Calculated properties

The reaction O-InCl2* + Sb(SiMe3)3 → O-InCl(Sb(SiMe3)2)* + SiMe3Cl (ligand swap with a co-reactant; following O-H* + InCl3 → O-InCl2* + HCl; the grafted In is bonded to one O and one OH of the surface) on hydroxylated (101) surface of α-cristobalite SiO2, 4.9 OH nm⁻², all single silanols (surface supercell of 1.63 nm²) was studied in transition-state theory on ωB97M-V//r2SCAN+rVV10 (remark: not checked against measurements), where its log10 of the rate constant of crossing the barrier in s⁻¹ (from the adsorbed state, 100 °C) equals -3.2, its log10 of the rate constant of crossing the barrier in s⁻¹ (from the adsorbed state, 200 °C) equals 0.1, its log10 of the rate constant of crossing the barrier in s⁻¹ (from the adsorbed state, 300 °C) equals 2.3 and its log10 of the rate constant of crossing the barrier in s⁻¹ (from the adsorbed state, 400 °C) equals 3.8.
An ordered monolayer of the carboxylic acid C12H25NO2 (R-COOH → RCOO* + ½ H2, R = 11-aminoundecyl) on pristine (110) facet of W (molecules packed at 4.72 per nm², 1 to a cell) was studied in optB88-vdW on rev-vdW-DF2 geometries (remark: not checked against measurements; a carboxylate has bent over, and binds through its carbon too), where its reaction energy per molecule (from the uncoated surface and the gas, negative if favourable) equals -3.58 eV.
Within r2SCAN+rVV10//rev-vdW-DF2, the dissociation of adsorbed Al(C2H5)3 into adsorbed Al(C2H5)2 and C2H5 on the Al/Ir-terminated IrAl(110) surface bearing 2.9 PF3 per nm² (A = 1.02 nm²) (remark: the same calculation in rev-vdW-DF2 missed its lab check on clean surfaces' barriers; the barrier may be far too high, as the path may not begin at the reactant's lowest pose; the saddle has no imaginary mode on a rigid slab) is found to have an energy of the transition state relative to the gas-phase reactant of -1.24 eV.
Within rev-vdW-DF2, adsorbed BH3 on Mo(321) with preadsorbed Br at 7.2 atoms/nm² (A = 1.11 nm²) is found to have a shortest bond from adsorbate B to surface Mo of 2.34 Å, a shortest bond from adsorbate H to surface Mo of 1.90 Å and a longest B-H bond length within the adsorbate of 1.41 Å.
Within HSE06 on r2SCAN geometries, an O atom (bonded to 4 Zn; 3.88 Å from the defect) at an O vacancy holding one H (charge -1; as H on metal; the missing O was bonded to 1 Ga and 2 Zn; nearest metals Ga at 1.8 Å, Zn at 1.9 Å, Zn at 2.5 Å, Ga at 2.9 Å and Zn at 3.4 Å) in In-Ga-Zn oxide (amorphous, 1:3:6 metal atomic ratio) (remark: such values missed their lab check; a learned potential made the glass; it may ionize in a larger cell; metals trap two of the electrons, and in HSE06 such forms are almost never as stable as charge +1) is found to have a quadrupole coupling C_Q of ¹⁷O of 2.41 MHz.
Within optB88-vdW//rev-vdW-DF2, the reaction Rh(EtCp)(chd)* → Rh(cyclo[C(CHCH3)CHCHCHCH])(chd)* + H* on Rh(111) precovered with 5.7 NH per nm² (1.57 nm² cell, chd: 1,3-cyclohexadiene) (remark: the same calculation in rev-vdW-DF2 missed its lab check on clean surfaces' barriers; the barrier may be too high, as the path starts above the reactants' lowest state; it binds differently on the clean surface) is found to have an energy of the transition state less that on the clean surface, both relative to the gas of 1.34 eV.
Y on Al's site in a stack of amorphous Al2O3 between Ru(0001) electrodes (mixed O/Ru site (3 O, 2 Ru), 2.4 Å from the electrode's outermost plane at interface 1, 10.5×10¹³ cm⁻²) was studied in LAK (remark: one site in one model; far spins add noise; not checked against measurements), where its formation energy at the electrode's Fermi level (against hcp Y and fcc Al) equals -0.04 eV.
An O atom (bonded to 2 Ga and 1 Zn at 1.83 to 2.03 Å) in In-Ga-Zn oxide (amorphous, 1:4:1 metal atomic ratio) (defect-free quenched configuration #7) was studied in DFT-r2SCAN (remark: such values missed their lab check; a learned potential made the glass), where its quadrupole coupling C_Q of ¹⁷O equals 5.01 MHz and its field-gradient asymmetry η equals 0.30.